DFT results

fluorinated anatase TiO2(101), with 5.2 terminal F and 5.2 bridging F per nm², after adsorbing 1.7 HF per nm², 1.16 nm² supercell
functional: r2SCAN+rVV10
remark: a rebuilt layer, which a real surface needn't reach; from a provisional projection
mean F-Ti ICOHP (added F bonded to 1 Ti): -6.53 eV
mean F-Ti bond order ICOBI (added F bonded to 1 Ti): 1.01

MoSi2 (P6_222), decohesion between adjacent (10-11) planes, C40 structure, cleavage through an atomic plane whose atoms are apportioned to both fragments, Si termination on both faces
functional: r2SCAN
remark: r2SCAN probably overstates the clean faces' magnetism; treated as a metal, though r2SCAN gives it a small gap; this cut was chosen for its relaxed work, and a flat one may break fewer bonds
rigid separation energy (at a rigid opening of 1.05 Å): 3.012 J/m²
rigid separation energy (at a rigid opening of 1.4 Å): 3.697 J/m²
rigid separation energy (at a rigid opening of 1.9 Å): 4.187 J/m²
rigid separation energy (at a rigid opening of 2.6 Å): 4.500 J/m²
rigid separation energy (at a rigid opening of 3.6 Å): 4.691 J/m²
rigid separation energy (rigidly separated, far apart): 4.774 J/m²

a (001) superlattice of perovskite BaTiO3 and BaZrO3, 1 and 1 cation planes in turn, stress-free, space group Amm2, pseudocubic axes a ≤ b
functional: PBEsol
remark: not checked against measurements; the cell is polar, so this may be a frozen ferroelectric's response; its symmetry isn't settled
ionic polarization from formal charges: 19.8 μC/cm²

zinc-blende InAs (F-43m), Mg interstitial (Mg_i), charge +2, defect conc. 1E20 cm-3, w/o free-carrier scattering
functional: PBEsol (partly with r2SCAN force constants) + T-matrix and Boltzmann transport
remark: the same calculation in r2SCAN missed its lab check on dopants that give free carriers; the defect's scattering is probably a little low; the host's gap nearly or wholly closes in this functional
lattice thermal conductivity at 300 K (with only the defect's force-constant change, as if it had no mass): 14.7 W/(m K)